DFT results

[DFT (r2SCAN)] Mo2BC2 in Imm2: electronic density of states near the Fermi level (within about 0.4 eV) = 0.476 states/eV per atom
[DFT (r2SCAN)] V2CGe MAX phase: electronic density of states near the Fermi level (within about 0.4 eV) = 0.612 states/eV per atom
[DFT-PBEsol] HfRhPdAg in Pmmm: electronic density of states near the Fermi level (within about 0.4 eV) = 0.297 states/eV per atom, frequency of the highest optical mode at Γ in the computed cell = 218.6 1/cm
[DFT (LDA)] rock-salt mercury selenide in Fm-3m: electronic density of states near the Fermi level (within about 0.4 eV) = 0.436 states/eV per atom
[DFT (r2SCAN)] Ti2AlInN in P2/m, (1,1) superlattice: electronic density of states near the Fermi level (within about 0.4 eV) = 0.483 states/eV per atom
[LDA+SOC] MoIr2Ga in P4/mmm: electronic density of states near the Fermi level (within about 0.4 eV) = 0.467 states/eV per atom
[DFT (r2SCAN)] TiN in P-62m: electronic density of states near the Fermi level (within about 0.4 eV) = 0.658 states/eV per atom
[DFT (r2SCAN)] CaCuBi in F-43m: electronic density of states near the Fermi level (within about 0.4 eV) = 0.067 states/eV per atom
[vdW-DF-C09] YGaGe in P2/m, (1,1) superlattice: electronic density of states near the Fermi level (within about 0.4 eV) = 0.371 states/eV per atom
[DFT (LDA)] B2 VRu in Pm-3m: electronic density of states near the Fermi level (within about 0.4 eV) = 1.578 states/eV per atom
[DFT-PBEsol] Hf4CuZnGa2 in R-3m: electronic density of states near the Fermi level (within about 0.4 eV) = 0.633 states/eV per atom
[rev-vdW-DF2] TaSeS in Cm: electronic density of states near the Fermi level (within about 0.4 eV) = 0.475 states/eV per atom
[DFT-PBEsol] tetragonal CrB in I41/amd: electronic density of states near the Fermi level (within about 0.4 eV) = 0.617 states/eV per atom
[v2-sregTM] Fe2Pt3Ni in P4/mmm: electronic density of states near the Fermi level (within about 0.4 eV) = 0.945 states/eV per atom, spin polarisation in the vicinity of the Fermi level = -44.25 %, highest spin magnetic moment among all atomic sites = 3.027 μ_B
[WC] HfVNi2Ge2 in Pmm2, (1,1) superlattice: electronic density of states near the Fermi level (within about 0.4 eV) = 0.800 states/eV per atom, spin polarisation in the vicinity of the Fermi level = 5.55 %, highest spin magnetic moment among all atomic sites = 0.188 μ_B
[DFT-PBEsol] CdHgAs2P2 in C2, (1,1) superlattice: electronic density of states near the Fermi level (within about 0.4 eV) = 0.080 states/eV per atom